Calculated properties

Q: What does PBEsol with a finer k-mesh on r2SCAN+rVV10 geometries give for a ferroelectric Pca2_1 Hf0.5Zr0.5O2(001) film sandwiched between Ti-terminated TiN(111) electrodes under short-circuit conditions (8 cation planes thick, ordered alloy, rock-salt TiN strained to fit the film, abrupt single-domain model, polarization counted from cubic fluorite, with 1/2 H added for each outermost cation at its top interface) (remark: not checked against measurements)?
A: The energy difference between the polarities (polarized up minus down) is 0.08 J/m².

Q: What does r²SCAN give for an O atom (bonded to 2 In and 1 Zn; 3.21 Å from the defect) at an O vacancy (charge +2; the missing O was bonded to 3 In; nearest metals In at 2.3 Å, In at 2.5 Å, In at 3.0 Å, In at 3.6 Å and In at 3.7 Å) in In-Zn-O in the amorphous phase (In:Zn at. ratio 5:1) (remark: not checked against measurements; a learned potential made the glass; includes a lasting rearrangement of the glass; without the cell's charged background, about 0.2 eV higher per unit of positive charge; with the core hole its sign may differ)?
A: The initial-state O 1s binding-energy shift (relative to its element's mean in the defect-free film) is -0.56 eV and the initial-state O 1s binding-energy shift (relative to the same atom without the defect) is -0.10 eV.

Task: estimate the PBEsol ΔSCF on r2SCAN+rVV10 geometries result for a surface Hf atom (bonded to 3 O and 3 F; 2.7 Å below the adsorbate-free surface's top heavy atom) beside intact adsorbed N2H4 on am-HfO2 with a surface F concentration of 6.7 at./nm² (coverage = 0.84/nm2) (remark: its lab check passed, but had no case like this; one small patch, and a learned potential made the glass; the surface is metastable, as it has a lower form; a bond of the surface opens; less sure for a transition metal in a compound).
Answer: core-level Hf 4f7/2 binding-energy shift (relative to the substrate's own line) 0.83 eV

Task: estimate the r2SCAN+rVV10 result for Au(100) + 5.9 S/nm² (adsorbed on the bare surface) (in-plane supercell area: 1.34 nm2) (remark: a rebuilt layer, which a real surface needn't reach; from a provisional projection).
Answer: mean ICOHP of the intact back bonds to Au before the modification (lifted surface Au bonded to 2 S of the added atoms) -0.84 eV and mean ICOHP of the intact back bonds to Au after the modification (lifted surface Au bonded to 2 S of the added atoms) -0.49 eV

Q: What does harmonic transition-state theory on rev-vdW-DF2 give for the conversion of Ru(acac)3* to co-adsorbed Ru(CH3C(O)CHC(CH2)O)(acac)2* and H* on Ru(10-15) covered beforehand with 8.9 H per nm² (1.69 nm² cell, acac: acetylacetonate) (remark: this method missed its lab check on clean surfaces' barriers; may be too fast, as any rise to the separated fragments isn't counted)?
A: The log10 of the forward rate constant in s⁻¹ (200 °C) is 11.8, the log10 of the forward rate constant in s⁻¹ (300 °C) is 11.9, the log10 of the forward rate constant in s⁻¹ (400 °C) is 12.0 and the log10 of the reaction probability per collision from the gas (300 °C, if the layer doesn't block it) is 0.0.

Q: What does GGA-PBEsol give for the band of the antisymmetric deformation of CH3 bonded to Si (mixed with the antisymmetric deformation of CH3 bonded to N; 4 modes per cell) at the reacting site before the step O-H* + O-SiMe2(NMe2)* → (O)2SiMe2* + HNMe2 (earlier: SiMe2(NMe2)2 binds at O-H and loses NMe2 as HNMe2) on hydroxylated α-Al2O3(0001) (15.3 bridging OH/nm²) (slab model with a cell area of 1.4 nm²) (remark: not checked against measurements)?
A: The infrared intensity (per cell, field normal to the surface) is 0.1 km/mol.

Task: estimate the r²SCAN result for rhodium on the silicon site at the undissociated 60° dislocation in cubic Si (Fd-3m) (Burgers vector 1/2⟨110⟩, line along ⟨110⟩, glide plane (111), core structure: glide set, with a 5/7 ring and its core atoms paired along the line, one defect per 15.4 Å of line) (remark: this method missed its lab check).
Answer: binding energy to the dislocation (positive if they attract, Fermi level 0.21 eV above the valence band) 0.89 eV and binding energy to the dislocation (positive if they attract, Fermi level 0.34 eV above the valence band) 1.04 eV

Q: What does LC-ωPBE-D3(BJ)/SMD//B3LYP-D4 give for Si-N bond breaking by acid hydrolysis (H3O⁺ in water, Si3N4 cluster model Si(NH2)2(OH)-NHSiH3) (plus 2 explicit H2O, etchant conc. 1 M, proceeding associatively) (remark: this method missed its lab check)?
A: The Gibbs energy of the fourth transition state relative to the separated reactants (2 H transfers, 25 °C) is -26.6 kJ/mol, the Gibbs energy of the fourth intermediate relative to the separated reactants (adduct, 25 °C) is -92.2 kJ/mol, the Gibbs energy of the fifth transition state relative to the separated reactants (Si-N breaks, 25 °C) is -69.6 kJ/mol and the Gibbs energy of the product complex relative to the separated reactants (25 °C) is -123.8 kJ/mol.

Task: estimate the G0W0@ωB97X-D3(BJ)//ωB97X-D3(BJ) result for gaseous Ti(NEt2) (name: (diethylamido)titanium) (remark: not checked against measurements; a ground state's spin is unsure).
Answer: binding energy of occupied level 13 (counted from the highest, with levels of like energy grouped) 15.8 eV, binding energy of occupied level 14 (counted from the highest, with levels of like energy grouped) 18.9 eV, binding energy of occupied level 15 (counted from the highest, with levels of like energy grouped) 20.0 eV, binding energy of occupied level 16 (counted from the highest, with levels of like energy grouped) 22.7 eV, binding energy of occupied level 17 (counted from the highest, with levels of like energy grouped) 24.3 eV and binding energy of occupied level 18 (counted from the highest, with levels of like energy grouped) 26.8 eV

Task: estimate the HSE result for Ti on Cd's site in Mg3CdTe4 (P-43m) (an ordered alloy) (remark: spin-orbit coupling matters here, and is left out; less sure for a partly filled d or f shell; the host's gap may be too narrow; this method missed its lab check).
Answer: transition level above valence band (+1/0) 1.07 eV and transition level below conduction band (+1/0) 1.68 eV

Task: estimate the HSE result for an O vacancy with added N near the interface of SiO2 on Si(001) (model 2) (0.8 Å into the Si from interface 1) (remark: one site in one model; its depth differs with its charge).
Answer: net spin moment (charge state +1) 0.00 μB, length of the N atom's shortest bond, to Si (charge state +1) 1.666 Å and intrinsic atomic orbital (IAO) charge of the N atom (charge state +1) -1.06 e

Q: What does r²SCAN give for an O atom (bonded to 1 In and 2 Ga; 3.98 Å from the defect) at interstitial H (charge +1; as a hydroxyl; nearest metals In at 2.5 Å, Ga at 2.5 Å, Ga at 2.7 Å, Ga at 3.1 Å and Ga at 3.1 Å) in In-Ga-O in the amorphous phase (In:Ga at. ratio 1:1) (remark: such values missed their lab check; a learned potential made the glass; includes a lasting rearrangement of the glass)?
A: The quadrupole coupling C_Q of ¹⁷O is -5.82 MHz and the field-gradient asymmetry η is 0.66.

Task: estimate the harmonic transition-state theory on rev-vdW-DF2 result for the AlH(CH3)2* → Al(CH3)2* + H* step on a NiAl(110) slab with Al/Ni termination and 2.4 acac per nm² already adsorbed (1.64 nm² cell, acac: acetylacetonate) (remark: this method missed its lab check on clean surfaces' barriers).
Answer: log10 of the reaction probability per collision from the gas (300 °C, if the layer doesn't block it) 0.0

Task: estimate the r2SCAN ΔSCF on r2SCAN+rVV10 geometries result for an O atom (bonded to C and Ti; one of 2 alike) of intact adsorbed Ti(OMe)4 on Cu(111) (clean surface) (coverage = 1.14/nm2) (remark: not checked against measurements; the hole is probably overscreened in this small cell; a charge-transfer final state, so the main line may lie higher).
Answer: core-level O 1s binding-energy shift (relative to O bonded to C and Ti in gaseous Ti(OMe)4, after adding the adsorbate-free surface's work function) -0.35 eV and final-state (screening) part of the O 1s shift (relative to O bonded to C and Ti in gaseous Ti(OMe)4, after adding the adsorbate-free surface's work function) -1.85 eV

Q: What does HSE06 on r2SCAN geometries give for a Ga atom (bonded to 4 O at 1.77 to 1.87 Å) in In-Ga-O in the amorphous phase (In:Ga at. ratio 1:5) (undefected host, quenched structure no. 6) (remark: such values missed their lab check; a learned potential made the glass)?
A: The quadrupole coupling C_Q of ⁷¹Ga is -15.6 MHz.

Task: estimate the r²SCAN result for a hydroxyl's H at interstitial H (charge -1; with two electrons trapped on metals) in amorphous In-Ga-Zn oxide (In:Ga:Zn = 1:3:2) (remark: such values missed their lab check, which had only other elements; a learned potential made the glass; some sites may ionize in a larger cell; some sites include a lasting rearrangement of the glass; most sites are probably less stable than at charge +1).
Answer: size of the quadrupole coupling C_Q of ²H (mean over the 4 sites where its O is bonded to 1 In and 1 Zn) 0.255 MHz

Q: What does HSE06 on r2SCAN geometries give for an In atom (bonded to 4 O and 1 H; to 5 O without the defect; 1.88 Å from the defect) at an O vacancy holding one H (charge +1; as H on metal; the missing O was bonded to 1 In, 1 Ga and 1 Zn; nearest metals Zn at 1.8 Å, In at 2.0 Å, Ga at 2.5 Å, Ga at 3.3 Å and In at 3.7 Å) in InGaZnO4 (amorphous, quench rate = 3 K/ps) (remark: such values missed their lab check, which had only other elements; a learned potential made the glass)?
A: The quadrupole coupling C_Q of ¹¹⁵In is -135 MHz.

Task: estimate the rev-vdW-DF2 result for the band of the twist of CH2 bonded to C and N (2 modes per cell) at the reacting site after the step O-H* + SiMe3(NEt2) → O-SiMe2(NEt2)* + CH4 on α-cristobalite SiO2(101) surface with 4.9 single silanol groups per nm² (slab model with a cell area of 1.6 nm²) (remark: such values missed their lab check in r2SCAN+rVV10; the product may have lower forms).
Answer: harmonic wavenumber (intensity-weighted mean) 1296 cm-1

Q: What does HSE give for a substitutional B impurity at the C site adjacent to Si on the C site (BC–SiC) in 4H-SiC (4H polytype, charge 0, spin 1/2, on the quasi-cubic site of C and the quasi-cubic site of C, about C1 symmetry, nucleus: Si with 4 C at 1.88 to 1.89 Å, 4.78 Å from the atom with the most spin) (remark: the isotropic part lacks core polarization)?
A: The isotropic ²⁹Si hyperfine coupling a is -9.67 MHz and the axial ²⁹Si hyperfine coupling b (A∥ = a + 2b) is -1.87 MHz.

Task: estimate the result of a mean-field microkinetic model on rev-vdW-DF2 (worse than guessing on published processes) for thermal ALD of Rh on Rh(211) from Rh(EtCp)(chd), then O2 (doses: 10 Pa for 2 s then 100 Pa for 10 s, with 5 s purges, chd: 1,3-cyclohexadiene) (remark: this model missed its lab check; every site acts as a step edge in the model; the precursor already loosens a ligand as it lands; the model has no sink for the precursor's carbon, so any that stays limits growth; crowding rests on a rough rule; saturation is unsure, as dense layers rebuild the surface; self-limited growth).
Answer: net Rh growth per cycle (200 °C) 2.7 atoms/nm², net Rh growth per cycle (300 °C) 2.7 atoms/nm² and net Rh growth per cycle (400 °C) 2.1 atoms/nm²

Q: What does r2SCAN+rVV10 give for a C atom (bonded to 2 H, N and C; one of 2 alike) of intact adsorbed HNEt2 on Ir(111)-(2×2)-O (θ = 1/4, fcc sites) (coverage = 0.98/nm2)?
A: The bond length C-H is 1.09 Å, the bond length C-N is 1.49 Å, the bond length C-C is 1.52 Å and the height above the adsorbate-free surface's top heavy atom is 1.8 Å.

Q: What does HSE06 on r2SCAN geometries give for MgZnO2 (Pmc21) with F on 3.12% of the O sites (1.3×10²¹ cm⁻³) (ordered alloy, periodic array of neutral dopants, site beside 2 Mg and 2 Zn, at the undoped r2SCAN lattice, site symmetry m, no spin-orbit coupling) (remark: not checked against measurements; another form is close in energy, and other methods may prefer it)?
A: The dopant scattering potential for electrons (rms matrix element times cell volume, between states 0.74 Å⁻¹ apart and 1.26 eV from the band edge) is 46 eV Å³.

Task: estimate the ωB97M-V/SMD//B3LYP-D4 result for the first intermediate in the aqueous cleavage of the Hf-O bond of Hf(OH)3-OY(OH)2(H2O) (a cluster model of doped or mixed HfO2) by HF with H3O⁺ (3 further explicit waters, etchant at 1 mol/L, its parts already together, a path on which the metal first binds the new group; at this point: with the bond whole and a new group other than water on the metal).
Answer: Hf-O Wiberg bond order (bond to the leaving group) 0.42

Task: estimate the result of a mean-field microkinetic model on optB88-vdW//rev-vdW-DF2 (worse than guessing on published processes) for MoSi2 deposited by thermal ALD (MoOCl4 pulse, then SiH4 pulse) on Mo/Si-terminated tetragonal MoSi2(110) (doses: 10 Pa for 2 s then 100 Pa for 10 s, with 5 s purges) (remark: this model missed its lab check; some by-products' volatility is assumed; no growth of MoSi2, with solid SiO2 favoured; that may be false, as this functional puts deposition too far uphill).
Answer: net Mo growth per cycle (100 °C) 0.00 atoms/nm², net Si growth per cycle (100 °C) 0.00 atoms/nm², net Mo growth per cycle (200 °C) 0.00 atoms/nm², net Si growth per cycle (200 °C) 0.00 atoms/nm², net Mo growth per cycle (300 °C) 0.00 atoms/nm² and net Si growth per cycle (300 °C) 0.00 atoms/nm²

Task: estimate the r²SCAN result for an O atom (bonded to 3 In and 1 Ga at 1.94 to 2.34 Å) in amorphous In-Ga oxide (In:Ga = 2:1) (defect-free, quenched sample 8) (remark: such values missed their lab check; a learned potential made the glass).
Answer: quadrupole coupling C_Q of ¹⁷O -2.51 MHz and field-gradient asymmetry η 0.24

Q: What does r2SCAN+rVV10//rev-vdW-DF2 give for the Co(CH2CHCH2)(CO)3 adsorbate on the CoSi(100) slab with mixed Co–Si termination and a pre-existing Co adlayer of 20.5 atoms/nm² (periodic surface cell of 1.56 square nanometres) (remark: the same calculation in rev-vdW-DF2 missed its lab check on clean surfaces; the energy of spin polarization is rev-vdW-DF2's; an adsorbed state may be short-lived; it may split as it lands; the slab's lower magnetic state isn't used)?
A: The adsorption energy (negative if bound) is -5.10 eV.

Task: estimate the LAK on r2SCAN geometries result for an O atom (bonded to 2 In and 2 Zn; to 2 In and 1 Zn without the defect; 3.54 Å from the defect) at interstitial H (charge +1; as a hydroxyl; nearest metals Zn at 2.4 Å, In at 2.6 Å, In at 2.8 Å, In at 2.8 Å and In at 3.4 Å) in In-Zn-O in the amorphous phase (In:Zn at. ratio 2:1) (remark: such values missed their lab check; a learned potential made the glass; includes a lasting rearrangement of the glass).
Answer: quadrupole coupling C_Q of ¹⁷O 2.38 MHz

Task: estimate the r2SCAN+rVV10 result for a shorted thin-film capacitor of wurtzite-structured Al0.67Sc0.33N(0001) with Ti-terminated TiN(111) as top and bottom electrodes (8 cation planes thick, ordered alloy with zigzag chains of the rarer cation, rock-salt TiN strained to fit the film, abrupt single-domain model, with 1 N removed and 1 O added for each outermost cation at its top interface, polarized away from the top interface) (remark: not checked against measurements; the electrode is strained by up to 5.6%).
Answer: out-of-plane zero-field polarization of the structure in the film's middle (counted from the layered hexagonal structure) 110.6 μC/cm², electric displacement field in the film's middle 112.6 μC/cm² and out-of-plane strain in the film's middle (relative to the bulk at the same in-plane lattice) 0.4 %

Q: What does GGA-PBEsol give for the band of the scissor of NH2 bonded to Si (one mode per cell) at the reacting site after the step N-H* + HfCl4 → N-HfCl3* + HCl on β-Si3N4(0001) covered with NH2 (6.0 nm⁻²) and NH (6.0 nm⁻²) (slab model with a cell area of 1.5 nm²) (remark: not checked against measurements; the product may have lower forms)?
A: The infrared intensity (per cell, field normal to the surface) is 25 km/mol.

Q: What does PBEsol on r2SCAN geometries give for Rh solute in orthorhombic TiSi (Pnma) (rich limits from the elemental reference phases or the onset of spontaneous vacancy formation, neglecting secondary compound phases) (remark: the same calculation in r2SCAN missed its lab check; this route is in doubt)?
A: The equilibrium activation energy of diffusion by Si vacancies, from its most stable site (Ti-rich) is 3.12 eV and the equilibrium activation energy of diffusion by Si vacancies, from its most stable site (Si-rich) is 6.36 eV.

Task: estimate the r2SCAN on r2SCAN+rVV10 geometries result for a surface Mo atom (bonded to 10 Mo, and to S of the adsorbate; level with the adsorbate-free surface's top heavy atom; one of 4 alike) beside adsorbed atomic S on Mo(110) (clean surface) (coverage = 0.89/nm2).
Answer: Bader charge of Mo (ground state) 0.17 e, Bader charge of Mo (with the core hole, counting its charge) -0.28 e and range of the initial-state Mo 3d5/2 shifts over the like atoms (highest less lowest) 0.05 eV

Task: estimate the PBEsol ΔSCF on HSE06 geometries result for an In atom (bonded to 2 O at 2.14 to 2.21 Å and 2 As at 2.57 to 2.61 Å; 3.1 Å from the defect's centre; 0.6 Å into the In0.5Ga0.5As from the interface) at an O vacancy (charge 0; at the interface) in a stack of Al2O3/cation-terminated In0.5Ga0.5As(001) (remark: atoms' shifts narrowly missed their lab check; one small model of the interface; the alloy is an ordered stand-in; includes a wider rearrangement of the stack; its carriers may lie in a trap of the stack's own; atoms move off their sites).
Answer: core-level In 3d binding-energy shift (relative to the mean line inside the In0.5Ga0.5As without the defect) 0.43 eV, initial-state part of the In 3d shift (relative to the mean line inside the In0.5Ga0.5As without the defect) 0.08 eV and final-state (screening) part of the In 3d shift (relative to the mean line inside the In0.5Ga0.5As without the defect) 0.35 eV